DFT results

## an extra Cu atom in amorphous SnO2, charge +2, mean over cells
DD-PBE0 on r2SCAN geometries results
remark: not checked against measurements; a learned potential made the glass
Em for migration 10 Å away from the lowest-energy site: 2.55 eV

## amorphous InGaZnO4 cooled from the melt at 3 K/ps, O atom (bonded to 1 Ga and 2 Zn; 2.67 Å from the defect) at interstitial H (charge -1; as H on metal; nearest metals Zn at 1.8 Å, In at 1.9 Å, Zn at 2.5 Å, In at 3.4 Å and Zn at 3.5 Å)
HSE06 on r2SCAN geometries results
remark: such values missed their lab check; a learned potential made the glass; usually not the lowest form at this charge; includes a lasting rearrangement of the glass
¹⁷O quadrupole coupling C_Q (eQV_zz/h): 6.23 MHz

## ZrO2 (polar orthorhombic Pca2₁) doped with Ca on 3.12% of the cation sublattice and charge-balanced by vacancies on 1.56% of O sites, (111) film at -1% biaxial strain, one quasi-random Zr31CaO63 cell
LDA results
remark: not checked against measurements
calculated energy gap (counting any defect levels): 3.48 eV

## amorphous SiO2 with 4.1 OH per nm², reaction O-H* + Ru(acac)2(CO)2 → O-Ru(acac)(CO)2* + Hacac (Ru(acac)2(CO)2 = bis(acetylacetonato)dicarbonylruthenium) at a full inhibitor layer of (dimethylamino)trimethylsilane (bound by SiMe3(NMe2) + H* → SiC3H9* + C2H7N; 2.8 per nm²), less one molecule per cell,, 1.45 nm² cell, gas at 10 Pa
transition-state theory on rev-vdW-DF2//r2SCAN+rVV10 results
remark: not checked against measurements; crowded by its periodic images; from a constrained structure, not a true saddle; one patch of a glass that a learned potential made; the slab has a lower form; the top may be a constrained point on the way into the layer; with estimated vibrations
common logarithm of the net per-site reaction rate in s⁻¹ at 150 °C, competition from other reactions ignored: -16.5
common logarithm of the net per-site reaction rate in s⁻¹ at 250 °C, competition from other reactions ignored: -14.1
common logarithm of the net per-site reaction rate in s⁻¹ at 350 °C, competition from other reactions ignored: -12.4

## hydroxylated monoclinic HfO2(-111) surface (2.3 terminal OH/nm², 2.3 bridging OH/nm²), C atom (in C5HF6O2; bonded to O and 2 C; one of 2 alike) of reacted hexafluoroacetylacetone (enol) (split into C5HF6O2 (on Hf) and H (on O)), coverage 0.76 per nm²
HSE06 ΔSCF on r2SCAN+rVV10 geometries results
remark: not checked against measurements; other products may be lower; less sure, as electrons probably drifted into a level that the hole pulls down
C 1s ΔBE (ref. C in gas-phase hfacH, bonded to O and 2 C, bonds to non-H atoms 1.23, 1.43 and 1.54 Å): -1.60 eV

## gas-phase reaction BHEt2 → BEt2 + H
a collision-limit estimate on PBE0-D3(BJ) results
remark: not checked against measurements
upper limit of log10 k∞ (k∞ in s⁻¹) at 200 °C: -28.9
upper limit of log10 k∞ (k∞ in s⁻¹) at 300 °C: -20.9
upper limit of log10 k∞ (k∞ in s⁻¹) at 400 °C: -15.3

## 4H-SiC, W on the Si site (W(Si)), 4H polytype, charge +1, spin 1/2, on the quasi-cubic site of Si, about Cs symmetry, nucleus: Si with 4 C at 1.87 to 1.90 Å, 3.14 Å from the atom with the most spin, mean of 2 alike
HSE06 results
remark: the isotropic part lacks core polarization
²⁹Si HFC Axx (principal value of smallest magnitude): -15.0 MHz
²⁹Si principal hyperfine coupling constant (intermediate in magnitude): -15.5 MHz
largest-magnitude principal value of the ²⁹Si hyperfine tensor: -19.2 MHz

## two-atom system of uncharged P and Hg in free space, lowest electronic state found, relative to the separate atoms
scalar-relativistic LDA results
remark: not checked against measurements
pair potential V(r) at r = 2 Å: 0.462 eV
pair potential V(r) at r = 2.2 Å: -0.194 eV
pair potential V(r) at r = 2.4 Å: -0.425 eV
pair potential V(r) at r = 2.6 Å: -0.492 eV

## h-BN-like GaN with 16.7% La substitution on the cation sublattice, layers constrained to be planar, clamped to the wurtzite phase's (0001) plane at +1% biaxial strain, one quasi-random Ga40La8N48 cell
r2SCAN+rVV10 results
mean net Bader charge of Ga: 1.62 e
mean net Bader charge of La: 1.87 e
mean net Bader charge of N: -1.67 e

## cubic NiAl (Pm-3m), vacancy-mediated Ta diffusion, on Ni's site, paired with a vacancy of Ni
r2SCAN results
net Bader charge of the Ta atom in the transition state: -1.47 e
Ta magnetic moment at the saddle point: 0.27 μB
relaxation volume at the saddle point: 16.2 Å^3
shortest Ta-Al interatomic distance at the saddle point: 2.59 Å
shortest Ta-Ni interatomic distance at the saddle point: 2.76 Å

## monoclinic ZrO2 (P21/c), oxygen monovacancy (V_O), fourfold O site, charge +2, no free-carrier scattering, averaged over directions
PBEsol (partly with r2SCAN force constants) + T-matrix and Boltzmann transport results
remark: the same calculation in r2SCAN missed its lab check on dopants that give free carriers; the defect's scattering is probably a little low; the host's anharmonic force constants fit less well than usual; a lower structure may have been missed; this charge state may not be the stable one
phononic thermal conductivity at 300 K with 1 × 10¹⁷ defects per cubic centimeter: 10.7 W/m-K
phonon heat conductivity for 1 × 10¹⁸ defects per cubic centimetre at 300 K: 10.7 W/m-K
phonon contribution to the thermal conductivity at 300 K with 1 × 10¹⁹ defects per cm³: 10.5 W/m-K
300 K lattice thermal conductivity at a defect density of 1E20 cm-3: 8.94 W/m-K
κL at 300 K with 1 × 10²¹ defects/cm³: 5.13 W/m-K

## the gas-phase abstraction Ti(CH3)Cl3 + H → Ti(CH3)Cl2 + HCl
transition-state theory with Eckart tunneling on PW6B95-D3(BJ)//ωB97X-D3(BJ) results
remark: not checked against measurements; a far lower saddle may exist
log₁₀[k∞(100 °C)/(cm³ molec⁻¹ s⁻¹)]: -10.9
log₁₀[k∞(200 °C)/(cm³ molec⁻¹ s⁻¹)]: -10.7
log₁₀[k∞(300 °C)/(cm³ molec⁻¹ s⁻¹)]: -10.6
log₁₀[k∞(400 °C)/(cm³ molec⁻¹ s⁻¹)]: -10.5